Computed values

When a neutral Ge-on-Si antisite (site 1 of 2) in SnSi2Ge3 [P3m1] (24-site supercell) is calculated with GGA-PBEsol, the density of electronic states g(E) within roughly 0.4 eV on either side of the Fermi level is 0.092 states/eV per atom.

When a neutral vacancy on the C sublattice (site 2 of 6) in MoSi2C3 [P3m1] (48-site supercell) is calculated with GGA-PBE, the density of electronic states g(E) within roughly 0.4 eV on either side of the Fermi level is 0.290 states/eV per atom.

We ran GGA-PBEsol on Al incorporated on the Zn sublattice in AuZnP3 [C2/m] (doped with 16.7% aluminum) and found that its density of electronic states g(E) within roughly 0.4 eV on either side of the Fermi level is 0.268 states/eV per atom.

When Al incorporated on the In sublattice in AuInGa [F-43m] (substitution level 1/8) is calculated with GGA-PBE (remark: doubtful), the density of electronic states g(E) within roughly 0.4 eV on either side of the Fermi level is 0.297 states/eV per atom.

When Ta incorporated on the Hf sublattice (next to 6 Te) in HfSeTe [P-6m2] (doped with 12.5% tantalum) is calculated with rev-vdW-DF2, the density of electronic states g(E) within roughly 0.4 eV on either side of the Fermi level is 0.489 states/eV per atom.

We ran GGA-PBEsol on Na2Ti2Sb2O [I4/mmm] (remark: doubtful: the average over energy may be far from the value at the Fermi level itself, and can even change the other way) and found that its density of electronic states g(E) within roughly 0.4 eV on either side of the Fermi level is 0.486 states/eV per atom.

We ran DFT-LDA on Ga6N2As3Sb [Cm] and found that its density of electronic states g(E) within roughly 0.4 eV on either side of the Fermi level is 0.130 states/eV per atom.

We ran GGA-PBEsol on S incorporated on the N sublattice (next to 6 Nb) in Nb2WCN2 [P3m1] (substitution level 1/8) and found that its density of electronic states g(E) within roughly 0.4 eV on either side of the Fermi level is 0.148 states/eV per atom.

When a neutral vacancy on the O sublattice (next to 2 Ru and 1 Ti) in TiRuO4 [P-421m] (24-site supercell) is calculated with rSCAN, the density of electronic states g(E) within roughly 0.4 eV on either side of the Fermi level is 0.463 states/eV per atom.

When Cl incorporated on the Se sublattice (site 6 of 6) in SnPt3S2Se6 [P3m1] (doped with 4.17% chlorine) is calculated with PBE+D3(BJ) (remark: doubtful: it relaxed to a cell whose proportions differ from the given one's by over 8%), the density of electronic states g(E) within roughly 0.4 eV on either side of the Fermi level is 0.223 states/eV per atom.

When In at a substitutional site in Tl [P63/mmc] (substitution level 1/36) is calculated with GGA-PBEsol, the density of electronic states g(E) within roughly 0.4 eV on either side of the Fermi level is 0.433 states/eV per atom.

When a neutral O vacancy (site 1 of 6) in SnCuO2 [Pm] (24-atom cell) is calculated with WC, the density of electronic states g(E) within roughly 0.4 eV on either side of the Fermi level is 0.371 states/eV per atom.

When a neutral Ca-on-Ni antisite in CaNi2P2 [I4/mmm] (25-site supercell) is calculated with revTPSS, the density of electronic states g(E) within roughly 0.4 eV on either side of the Fermi level is 0.376 states/eV per atom.

We ran r2SCAN+D3(BJ) on Sc substituting for Y in YCI [C2/m] (25% Sc) and found that its density of electronic states g(E) within roughly 0.4 eV on either side of the Fermi level is 0.256 states/eV per atom.

We ran r²SCAN on a neutral Fe-on-Co antisite in Co3NiFe8 [Pm-3m] (24-site supercell) and found that its density of electronic states g(E) within roughly 0.4 eV on either side of the Fermi level is 0.585 states/eV per atom, its spin polarization ratio near the Fermi energy is -49.39 %, its total spin moment ms of the cell is 57.99 μ_B and its maximum spin magnetic moment on a single atom is 2.986 μ_B.

We ran WC on Ti5CN4 [C2/m] and found that its density of electronic states g(E) within roughly 0.4 eV on either side of the Fermi level is 0.355 states/eV per atom.

We ran DFT-LDA on HfW2MoN4 [Pm] and found that its density of electronic states g(E) within roughly 0.4 eV on either side of the Fermi level is 0.396 states/eV per atom and its E_mix (ref. W3MoN4 and Hf3MoN4, both Pmn21) is -91.53 meV per atom.

We ran GFN1-xTB (tight binding) on TiPtSSe3 [P3m1] (remark: doubtful: it relaxed to a cell whose proportions differ from the given one's by over 8%) and found that its density of electronic states g(E) within roughly 0.4 eV on either side of the Fermi level is 0.903 states/eV per atom.

When TaNb3N4 [P-6m2] is calculated with r²SCAN, the density of electronic states g(E) within roughly 0.4 eV on either side of the Fermi level is 0.173 states/eV per atom.

When a neutral Pt-on-Ni antisite in PtNiAl2 [I4/mmm] (32-atom cell) is calculated with revTPSS, the density of electronic states g(E) within roughly 0.4 eV on either side of the Fermi level is 0.393 states/eV per atom.

When Hf2TiNbO8 [I-4m2] is calculated with GGA-PBE (remark: doubtful), the density of electronic states g(E) within roughly 0.4 eV on either side of the Fermi level is 0.323 states/eV per atom and the spin polarization ratio near the Fermi energy is 92.49 %.

When CoPtNi2Si4 [P21/m] is calculated with GGA-PBE, the density of electronic states g(E) within roughly 0.4 eV on either side of the Fermi level is 0.291 states/eV per atom.

We ran r²SCAN on Ti3Nb2N5 [I4/mmm] and found that its density of electronic states g(E) within roughly 0.4 eV on either side of the Fermi level is 0.393 states/eV per atom.

We ran GGA-PBEsol on Sn incorporated on the vanadium sublattice in Hf2TiVN4 [P2/m] (substitution level 1/4) and found that its density of electronic states g(E) within roughly 0.4 eV on either side of the Fermi level is 0.386 states/eV per atom, its spin polarization ratio near the Fermi energy is -0.46 %, its total spin moment ms of the cell is 1.674 μ_B and its maximum spin magnetic moment on a single atom is 1.467 μ_B.

When Ti4CN3 [R-3m] is calculated with GGA-PBEsol, the density of electronic states g(E) within roughly 0.4 eV on either side of the Fermi level is 0.358 states/eV per atom.

When Cd substituting for In in LuAu2In [Fm-3m] (1 in 8) is calculated with GGA-PBE, the density of electronic states g(E) within roughly 0.4 eV on either side of the Fermi level is 0.389 states/eV per atom.

We ran GGA-PBE on Hf incorporated on the Ti sublattice in C54-TiSi2 (doped with 12.5% hafnium) and found that its density of electronic states g(E) within roughly 0.4 eV on either side of the Fermi level is 0.357 states/eV per atom.

When a neutral vacancy on the W sublattice in WNbSe3Te [P3m1] (24-site supercell) is calculated with optB88-vdW, the density of electronic states g(E) within roughly 0.4 eV on either side of the Fermi level is 0.640 states/eV per atom.

When Ti substituting for Nb in Ta2NbIr [Fm-3m] (1 in 8) is calculated with r²SCAN, the density of electronic states g(E) within roughly 0.4 eV on either side of the Fermi level is 0.480 states/eV per atom.

We ran r²SCAN on Pb incorporated on the Al sublattice in L21 NbRu2Al (substitution level 1/8) and found that its density of electronic states g(E) within roughly 0.4 eV on either side of the Fermi level is 0.360 states/eV per atom.

When Zr3Si [P42/n] is calculated with r2SCAN+D3(BJ), the density of electronic states g(E) within roughly 0.4 eV on either side of the Fermi level is 0.903 states/eV per atom.

When a neutral vacancy on the Pt sublattice in FePtNi2 [Cmmm] (32-site supercell) is calculated with GGA-PBEsol, the density of electronic states g(E) within roughly 0.4 eV on either side of the Fermi level is 1.035 states/eV per atom, the spin polarization ratio near the Fermi energy is -53.94 %, the total spin moment ms of the cell is 36.07 μ_B and the maximum spin magnetic moment on a single atom is 2.969 μ_B.